DFT results

- Tl3Sc9C2 (#164): r²SCAN+rVV10 magnetic moment 0.0 μ_B/atom